r²SCAN predicts that PdNa₂S₂ (space group #36) has a net magnetization of 0.00 μB per atom.
r²SCAN gives Be₃Rh₄Ti (space group #123) a net magnetization of 0.00 μB per atom.
r²SCAN gives Y16Zr15GeO56 (space group R-3m) a net magnetization of 0.00 μB per atom.
revTPSS gives Mg2Pd5Pt4 (space group P-1) a net magnetization of 0.00 μB per atom.